Calculated properties

Ra₂AsI [R-3m] (-1% uniaxial strain along [11-20]) was studied in DFT-PBEsol, where its lowest zone-center optical phonon frequency (negative if imaginary) equals 50.08 cm-1.